Calculated properties

PBEsol gives Ba2Mg4PdPt (space group Pm) an avg. NN distance at the Pd site (9 neighbors) of 2.969 Å.